{"compound": "silver gold iodide Ag2AuI3", "space_group": "P-3m1, no. 164", "method": "PW91", "remark": "doubtful", "DOS within ~0.2 eV of EF [states/eV per atom]": 0.210}
{"compound": "YZn", "space_group": "R-3m", "method": "DFT (PBEsol)", "DOS within ~0.2 eV of EF [states/eV per atom]": 1.176, "⟨vF⟩ [10⁵ m/s]": 3.403, "Hill shear modulus [GPa]": 23.93, "Young's modulus E in the Hill approximation [GPa]": 62.63, "E − E(CsCl-type) [meV per atom]": 245.4, "νH": 0.308}
{"compound": "NbMoO4", "space_group": "Cmmm", "system": "on the lattice of NbTiO4", "method": "DFT (PBE)", "DOS within ~0.2 eV of EF [states/eV per atom]": 0.598, "spin polarization near the Fermi level [%]": -1.21, "largest on-site spin moment [μ_B]": 1.075}
{"compound": "intermetallic ZrNi2", "space_group": "Fd-3m, no. 227", "system": "at 6 GPa", "method": "DFT (PBEsol)", "DOS within ~0.2 eV of EF [states/eV per atom]": 1.014}
{"compound": "ordered W0.5Mo0.5PI", "space_group": "P-6m2, no. 187", "system": "at 6 GPa", "method": "DFT-LDA", "DOS within ~0.2 eV of EF [states/eV per atom]": 0.481}
{"compound": "B2 CoFe", "space_group": "Pm-3m, no. 221", "method": "TPSS", "DOS within ~0.2 eV of EF [states/eV per atom]": 0.660, "spin polarization near the Fermi level [%]": -57.85, "largest on-site spin moment [μ_B]": 2.770, "observed": "ordered moment 2.9 μB (for Fe)"}
{"compound": "Os2CdZn4Ga", "space_group": "R-3m", "system": "at 8 GPa", "method": "DFT (PBEsol)", "DOS within ~0.2 eV of EF [states/eV per atom]": 0.372}
{"compound": "intermetallic CuRhAl", "space_group": "Pmmm, no. 47", "system": "on the lattice of RuRhAl", "method": "DFT (PBEsol)", "DOS within ~0.2 eV of EF [states/eV per atom]": 0.458, "⟨vF⟩ [10⁵ m/s]": 6.191}
{"compound": "intermetallic La2Ag4TlCd", "space_group": "P4/mmm, no. 123", "system": "+3.6% shear strain between [001] and [110]", "method": "r2SCAN meta-GGA", "DOS within ~0.2 eV of EF [states/eV per atom]": 0.639, "strain-induced change in total energy [meV per atom]": 1.388, "shearing stress (τ) [GPa]": 0.468}
{"compound": "platinum cobalt nickel boride PtCo2NiB4", "space_group": "Pm, no. 6", "system": "-0.5% biaxial strain in the (100) plane", "method": "DFT (PBEsol)", "DOS within ~0.2 eV of EF [states/eV per atom]": 0.523, "strain-induced change in total energy [meV per atom]": 0.532, "⟨σ∥⟩ (tension positive) [GPa]": -1.967}
{"compound": "purple plague (AuAl2)", "system": "at 4 GPa", "method": "DFT-LDA", "DOS within ~0.2 eV of EF [states/eV per atom]": 0.298, "⟨vF⟩ [10⁵ m/s]": 10.93}
{"compound": "intermetallic CoAu2Cu", "space_group": "C2/m, no. 12", "system": "+2% biaxial strain in the (100) plane, other dimensions held", "method": "DFT (PBEsol)", "DOS within ~0.2 eV of EF [states/eV per atom]": 1.048, "⟨vF⟩ [10⁵ m/s]": 2.572, "spin polarization near the Fermi level [%]": -73.16, "largest on-site spin moment [μ_B]": 1.749, "strain-induced change in total energy [meV per atom]": 12.65, "⟨σ∥⟩ (tension positive) [GPa]": 6.849}
{"compound": "ordered Ta0.5Nb0.5As0.5P0.5", "space_group": "Imm2, no. 44", "system": "+4.5% shear strain between [001] and [010]", "method": "WC", "remark": "doubtful", "DOS within ~0.2 eV of EF [states/eV per atom]": 0.128}
{"compound": "intermetallic Mn3AuZn2", "space_group": "Cmmm, no. 65", "system": "+1.6% uniaxial strain along [001]", "method": "WC", "DOS within ~0.2 eV of EF [states/eV per atom]": 0.867, "spin polarization near the Fermi level [%]": -53.98, "largest on-site spin moment [μ_B]": 3.233}
{"compound": "intermetallic Mg2AgCd", "space_group": "Fm-3m, no. 225", "method": "WC", "DOS within ~0.2 eV of EF [states/eV per atom]": 0.266, "⟨vF⟩ [10⁵ m/s]": 13.11}
{"compound": "Heusler LiNi2Sn", "system": "+2% biaxial strain in the (110) plane", "method": "PBEsol+SOC", "DOS within ~0.2 eV of EF [states/eV per atom]": 0.659, "⟨vF⟩ [10⁵ m/s]": 4.998}
{"compound": "Os2BSb", "space_group": "P2_1, no. 4", "method": "DFT-LDA", "DOS within ~0.2 eV of EF [states/eV per atom]": 0.722}
{"compound": "MnP-type nickel monosilicide", "space_group": "Pnma, no. 62", "system": "-1.5% biaxial strain in the (001) plane", "method": "DFT (PBEsol)", "DOS within ~0.2 eV of EF [states/eV per atom]": 0.257, "strain-induced change in total energy [meV per atom]": 5.921, "⟨σ∥⟩ (tension positive) [GPa]": -5.328}
{"compound": "NiGa2Se4", "space_group": "I-42m", "system": "+1% biaxial strain in the (001) plane", "method": "DFT (PBE)", "DOS within ~0.2 eV of EF [states/eV per atom]": 0.604, "spin polarization near the Fermi level [%]": -72.73, "largest on-site spin moment [μ_B]": 1.091, "strain-induced change in total energy [meV per atom]": 0.821, "⟨σ∥⟩ (tension positive) [GPa]": 0.558}
{"compound": "Heusler ScCu2In", "space_group": "Fm-3m", "method": "PW91", "DOS within ~0.2 eV of EF [states/eV per atom]": 0.382, "⟨vF⟩ [10⁵ m/s]": 6.029}
{"compound": "intermetallic CdPtInPb", "space_group": "F-43m, no. 216", "method": "DFT (PBE)", "DOS within ~0.2 eV of EF [states/eV per atom]": 0.510, "⟨vF⟩ [10⁵ m/s]": 9.584}
{"compound": "barium copper arsenide BaCu2As2", "space_group": "I4/mmm, no. 139", "system": "at 20 GPa", "method": "DFT (PBE)", "DOS within ~0.2 eV of EF [states/eV per atom]": 0.254}
{"compound": "VGe2Sb", "space_group": "R3m, no. 160", "system": "+3.6% biaxial strain in the (0001) plane", "method": "DFT (PBE)", "DOS within ~0.2 eV of EF [states/eV per atom]": 0.937, "⟨vF⟩ [10⁵ m/s]": 2.290, "strain-induced change in total energy [meV per atom]": 15.11, "⟨σ∥⟩ (tension positive) [GPa]": 3.065}
{"compound": "Ni3In2Sb2", "space_group": "C2/m", "system": "+3% biaxial strain in the (001) plane", "method": "DFT (PBEsol)", "DOS within ~0.2 eV of EF [states/eV per atom]": 0.375, "strain-induced change in total energy [meV per atom]": 13.78, "⟨σ∥⟩ (tension positive) [GPa]": 4.260}